Computed values

B2GP-PLYP-D3(BJ)//ωB97X-D3(BJ) gives the gas-phase ion-pair formation e⁻ + SnMe(NMe2)2 → SnMe(NMe2)⁻ + NMe2⁺ (rearranged) + e⁻ (remark: not checked against measurements) a thermochemical threshold energy at 0 K of 6.36 eV. rev-vdW-DF2//r2SCAN+rVV10 predicts that the reaction O-H* + Si2Cl6 → O-Si(SiCl3)Cl2* + HCl (first ligand exchange; SiCl3 = trichlorosilyl) on hydroxylated cubic bixbyite Y2O3(111) with 3.1 bridging OH groups per nm² (1.94 nm² supercell) (remark: not checked against measurements; other bonds change too) has a reaction energy (from the separated reactants to the separated products) of -1.75 eV, a reaction energy (from the separated reactants to the adsorbed products, before desorption) of -2.06 eV and a desorption energy of the gaseous product of 0.31 eV. r2SCAN+rVV10 predicts that a hexagonal wurtzite Al0.86Sc0.14N(0001) slab between the N-terminated (111) surfaces of two NbN electrodes shorted together (8 cation planes thick, ordered alloy with zigzag chains of the rarer cation, rock-salt NbN strained to fit the film, single domain, at the interface that the polarization points away from) (remark: not checked against measurements; an electrode reconstructed; an interface reacted; the film reconstructed here) has a distance from the film's outermost cations to the electrode's first plane of 3.16 Å, a buckling of the electrode's first plane of 0.38 Å, a Bader charge of the nearer half of the electrode of 2.31 e/nm², a mean Bader charge of the film's outermost N of -2.10 e and a greatest height of the film's N beyond its outermost cations of 0.67 Å. r2SCAN+rVV10 gives the band of the Si-H stretch of SiH bonded to three Si (one mode per cell) at the reacting site after the step H2O(g) → OH* + H* (at the two atoms of one dimer (bare Si and bare Ge)) on Si(001)-(2×1):H surface (termination intact outside the sites involved) (2.4 nm² surface cell) (remark: the product may have lower forms) a harmonic wavenumber of 2137 cm-1, an anharmonic wavenumber (Morse estimate) of 2055 cm-1 and a harmonic wavenumber with D in place of H of 1537 cm-1. r2SCAN+rVV10 gives perovskite SrTiO3:Ba,Zr (6 Ba_Sr + 6 Zr_Ti per 8 f.u.) (monoclinic Cm, one special quasirandom structure, stress-free, pseudocubic axes a ≤ b ≤ c) (remark: not checked against measurements; omits the quantum motion that keeps real SrTiO3 non-polar; includes local shifts around the defects) a mean polar displacement of Ti along a of 0.034 Å, a mean polar displacement of Ti along b of 0.034 Å and a mean polar displacement of Ti along c of 0.164 Å. HSE06 on r2SCAN geometries predicts that an O atom (bonded to 2 In and 2 Zn; 3.94 Å from the defect) at interstitial H (charge +1; as a hydroxyl; nearest metals In at 2.5 Å, In at 2.6 Å, Zn at 2.7 Å, In at 2.8 Å and Zn at 2.9 Å) in amorphous In-Zn oxide (In:Zn = 2:1) (remark: such values missed their lab check; a learned potential made the glass; the sign means little, as η is near 1) has a quadrupole coupling C_Q of ¹⁷O of -2.04 MHz. G0W0@ωB97X-D3(BJ)//ωB97X-D3(BJ) gives gaseous CrO2Br2 (name: dibromodioxochromium) (remark: not checked against measurements) a binding energy of occupied level 1 (counted from the highest, with levels of like energy grouped) of 11.0 eV, a binding energy of occupied level 2 (counted from the highest, with levels of like energy grouped) of 11.2 eV, a binding energy of occupied level 3 (counted from the highest, with levels of like energy grouped) of 11.5 eV, a binding energy of occupied level 4 (counted from the highest, with levels of like energy grouped) of 12.1 eV, a binding energy of occupied level 5 (counted from the highest, with levels of like energy grouped) of 12.8 eV and a binding energy of occupied level 6 (counted from the highest, with levels of like energy grouped) of 12.9 eV. HISS gives substitutional F at the O site in a-InGaZnO with In:Ga:Zn = 2:3:1 (at an O site with original In–O bond lengths of 2.05, 2.08 and 2.11 Å) (remark: a learned potential made the glass; not checked against measurements; one site in one model) a Fermi level, counted upwards from the conduction band minimum, at which the ion takes two electrons and parts into a neutral O vacancy and a distant ion (charge +1) of 0.22 eV. rev-vdW-DF2 predicts that an ordered monolayer of the thiol C12H23F3S (R-SH → RS* + ½ H2, R = 12,12,12-trifluorododecyl) on (111) face of bare silver (coverage 3.97 molecules nm⁻², 2 per surface cell) (remark: this kind of calculation missed its lab check; without the metal adatoms that real thiolates bind; such changes were mostly too negative) has a change in work function on coating of 0.41 eV. r2SCAN+rVV10 on rescaled rev-vdW-DF2 geometries gives an interstitial oxygen impurity just beneath the (0001) face of ruthenium (adsorbate density 10.5 O nm⁻² (6/cell), lowest-energy position of the weakest-bound atom for depths from 2.15 to 4.3 Å, remaining adsorbates on the surface) (remark: the same calculation in rev-vdW-DF2 missed its lab check on pure metals) an energy relative to O on the surface of 3.30 eV. TASK predicts that a vacancy on the Si sublattice near the nitrided SiO2/4H-SiC interface on the polar faces (0.6 Å into the 4H-SiC from interface 1, the Si face, (0001), of 4H-SiC against nitrided SiO2, at a site bonded to 3 C + 1 N) (remark: one site in one model; the same calculation in HSE06 missed its lab check) has a transition level above valence band of 4H-SiC (-2/-3) of 2.58 eV. TASK on r2SCAN+rVV10 geometries predicts that a shorted capacitor of tetragonal (P4mm) PbZr0.5Ti0.5O3 (001) between Rh-ended RhAl(001) electrodes (16 cation planes thick, ending in (Zr,Ti)O2 below and PbO above, ordered alloy, CsCl-type RhAl strained to fit the film, abrupt single-domain model) (remark: not checked against measurements; the electrode is strained by up to 5.2%; a band edge is near the Fermi level in r2SCAN+rVV10, so carriers may spill into the film; such voltages were far off in lab checks, mostly with the wrong sign) has a built-in voltage (top electron barrier minus bottom, at zero displacement field) of 0.68 V. rev-vdW-DF2 predicts that an ordered monolayer of the phosphonic acid C12H27O3P (R-PO(OH)2 → RPO3H* + ½ H2, R = dodecyl) on bare WC(0001), ending in W (coverage 3.42 molecules nm⁻², 1 per surface cell) (remark: this kind of calculation missed its lab check; such changes were mostly too negative) has a change in work function on coating of -2.52 eV. transition-state theory on rev-vdW-DF2//r2SCAN+rVV10 predicts that the reaction N-SiH2(NEt2)* + NH2 → N-SiH2(NH2)* + NEt2 (ligand's substitution by a radical; following N-H* + SiH2(NEt2)2 → N-SiH2(NEt2)* + HNEt2; the grafted Si is bonded to one NH of the surface) on β-Si3N4(0001) substrate with reactive-site densities of 6.0 NH2/nm² and 6.0 NH/nm² (1.50 nm² supercell) (remark: not checked against measurements) has a log10 of the rate constant of crossing the barrier in s⁻¹ (from the start of the path, 300 °C) of 9.6 and a log10 of the rate constant of crossing the barrier in s⁻¹ (from the start of the path, 400 °C) of 9.8. harmonic transition-state theory on RPBE//rev-vdW-DF2 predicts that the reaction Zr(CH3O)(MeCp)* → Zr(MeCp)* + CH3O* on Al-terminated D023-ZrAl3(110) has a log10 of the forward rate constant in s⁻¹ (200 °C) of 5.1, a log10 of the forward rate constant in s⁻¹ (300 °C) of 6.5, a log10 of the forward rate constant in s⁻¹ (400 °C) of 7.5 and a log10 of the backward rate constant in s⁻¹ (300 °C, per site at unit coverages) of 3.6. ωB97M-V//ωB97X-D3(BJ) predicts that the gas-phase dissociative ionization e⁻ + Hf(CF3)(NMe2)3 → Hf(NMe2)3 + CF3⁺ + 2 e⁻ (remark: not checked against measurements) has a thermochemical threshold energy at 0 K of 12.82 eV. r2SCAN+rVV10 on r2SCAN geometries predicts that cleavage on the (111) plane of cubic CuZn [#221] (for a stepped cleave in a cell measuring 4.13 by 7.15 Å) (remark: not checked against measurements; may depend on the slab's thickness) has a relaxed work of separation (both faces together, for the lowest structure found in r2SCAN) of 3.64 J/m². ωB97M-V//ωB97X-D3(BJ) predicts that the gas-phase dissociative ionization e⁻ + Mn(OH)(Me-amd) → Mn(Me-amd)⁺ + OH + 2 e⁻ (Me-amd: N,N'-dimethylacetamidinato) (remark: not checked against measurements) has a thermochemical threshold energy at 0 K of 10.37 eV. PBEsol ΔSCF on HSE06 geometries predicts that an O atom (bonded to 3 Al at 1.76 to 1.87 Å; 3.2 Å from the defect's centre; 5.0 Å into the amorphous Al2O3 from the interface) at an O vacancy (charge 0; 2.8 Å into the amorphous Al2O3 from the interface) in a stack of Al2O3 on In0.5Ga0.5As(001) with As termination (remark: atoms' shifts narrowly missed their lab check; one small model of the interface; the alloy is an ordered stand-in) has a final-state (screening) part of the O 1s shift (relative to the mean line inside the amorphous Al2O3 without the defect) of -0.10 eV. r2SCAN ΔSCF on HSE06 geometries gives an O atom (bonded to 3 Al at 1.80 to 1.95 Å and 1 Zr at 2.49 Å; 2.2 Å from the defect's centre; 1.8 Å into the amorphous Al2O3 from the interface) at an O vacancy (charge 0; 3.0 Å into the amorphous Al2O3 from the interface) in a stack of amorphous Al2O3 with an amorphous ZrO2 overlayer (remark: atoms' shifts narrowly missed their lab check; one small model of the interface; includes this model's interface dipole) a core-level O 1s binding-energy shift (relative to the mean line inside the amorphous ZrO2 without the defect) of 0.56 eV. rev-vdW-DF2 predicts that the reaction Ir(CH2CHCH2)(CO)3* → Ir(CH2CCH2)(CO)3* + H* on Ir(111) precovered with 5.6 NH per nm² (1.61 nm² cell) (remark: the layer has a lower arrangement that the search missed; the layer rearranges into a higher form than its reference, and a lower one may exist; the search may have missed a lower arrangement of the layer) has a C-H distance in the transition state (breaking bond) of 1.49 Å, a magnitude of the transition state's imaginary frequency (rigid slab) of 599 cm-1, a net Bader charge on the adsorbate in the transition state of -0.70 e and a zero-point correction to the forward barrier of -0.15 eV. HSE06 ΔSCF on r2SCAN+rVV10 geometries gives a C atom (bonded to 2 H and C, and to Al of the surface) of intact adsorbed AlEt3 on pristine AlN(10-10) (coverage = 1.08/nm2) (remark: its lab check passed, but had no case like this; partly dissociated, with a bond stretched by over 18%; at best metastable, as a reacted form is lower) a core-level C 1s binding energy (from the vacuum level of the adsorbate-free surface, calibrated to one measured line) of 289.24 eV. rev-vdW-DF2 predicts that CH3 adsorbed on Rh(211) precovered with 9.4 CO per nm² (1.07 nm² cell) (remark: the layer rearranges into a higher form than its reference, and a lower one may exist) has a shortest bond from adsorbate C to surface Rh of 2.10 Å and a longest C-H bond length within the adsorbate of 1.10 Å. HSE06 predicts that interstitial lithium in orthorhombic GeSe (remark: the carriers may be the host's own; a lower state may be missing; a further charge may be stable; this method missed its lab check) has an only stable charge of 1 e.